Cu2HgGeSSe3 (Cm) by DFT-PBEsol => lowest zone-centre optic mode frequency (negative when imaginary) 36.07 1/cm
TaC (Cmcm), lattice fixed to that of TaB by DFT-PBEsol => lowest zone-centre optic mode frequency (negative when imaginary) -108.6 1/cm
CaAu2Sn2 (I4/mmm) by DFT-PBEsol => E_f -0.45 eV atom⁻¹
Sc4In3GaO12 (P-1) by DFT-r2SCAN => density 5.697 g cm⁻³, average nearest-neighbor distance 2.028 angstrom, lattice constant a 5.180 angstrom, unit-cell edge length b 5.478 angstrom, lattice constant c 8.076 angstrom, In-site bond length averaged over the 6 nearest neighbours 2.159 angstrom
Mo4W5 (P-3m1), shear strain of +4.5% between the [1-100] and [0001] directions by AM05 => calculated electronic band gap 0.00 eV
Ti3Ag2NiGaAl2 (Amm2) by DFT-HSE06 => E_f -0.28 eV atom⁻¹
AuGaTe2 (I-42d) by r2SCAN0 => mean atomic volume 29.4 Å³ per atom
Hf2TiSe4S2 (C2/m) by vdW-DF3-opt2 (remark: doubtful: the gap is so narrow that the bands may be crossed or inverted) => calculated electronic band gap 0.08 eV
Sr2Cu3Ge (R-3m) by DFT-HSE06 => E_f -0.08 eV atom⁻¹
BaCaMg (P4/nmm) by DFT-HSE06 => E_f -0.03 eV atom⁻¹
BaZnIn (C2/m) by DFT-r2SCAN => electronic DOS in a window of about ±0.4 eV centered on the Fermi energy 0.638 states/eV per atom
Ga3AlAsSb3 (Pmm2) by DFT-r2SCAN (remark: without LO-TO splitting) => highest optical phonon frequency at Γ 335 1/cm
BaLiP (P63/mmc) by DFT-HSE06 => highest Γ-point phonon frequency of the simulation cell 359.5 1/cm
NbZr2C (Cmcm), (010) biaxial strain, ε = +1% by PET-OMat-S (machine-learned potential) (remark: without LO-TO splitting) => highest optical phonon frequency at Γ 463 1/cm
MgCuF4 (P21/c) by SevenNet-l3i5 (machine-learned potential) => Voigt–Reuss–Hill shear modulus 33.00 GPa, aggregate Young's modulus Y (VRH) 86.62 GPa, polycrystalline Poisson's ratio ν (Hill average) 0.312, vL (polycrystal) 5.572 km s⁻¹, polycrystalline shear wave velocity 2.910 km s⁻¹, θD from the mean sound velocity 427.7 K
CaPdH4 (Immm) by DFT-r2SCAN => highest Γ-point phonon frequency of the simulation cell 1987 1/cm